First-principles data

## Ta(CH₃O)₄(NH)* → Ta(CH₃O)₃(NH)* + CH₃O* on the N-terminated ε-TaN(101̄1) surface
rev-vdW-DF2 results
remark: the barrier may be too low, as DFT didn't follow the whole path
Ta–O distance in the transition state, breaking bond: 2.65 Å
absolute value of the transition-state imaginary frequency, frozen slab: 50 cm^-1
Bader charge on the adsorbate in the transition state (net): -0.92 e
zero-point vibrational energy correction to the forward reaction barrier: -0.04 eV